Computed values

Crystal, Symmetry, System, Theory, Static dielectric constant
cubic F₃RbZn, -, -, PBE, 8.9
GeSiN2O, Cc, +2% uniaxial strain along [010], PBEsol, 6.8